First-principles data

Calculations on tetragonal indium monotelluride (space group I4/mcm) ([100], [001] shear strain component = +4.5%) with optB88-vdW yield an energy relative to the unstrained cell of 2.831 meV/atom and a shear stress of 0.572 GPa.
With PBE, we obtain for TiSn3O8 (space group I-42m) a computed smallest direct gap of 1.571 eV.
Calculations on cubic spinel cadmium indate (-3% biaxial (110) strain at constant perpendicular cell length) with GLLB-SC yield a computed band gap of 2.8 eV.
With MACE-MPA-0+D3(BJ) (machine-learned potential), we obtain for ordered WS1.5Te0.5 (space group Imm2) a bulk modulus of 58 GPa.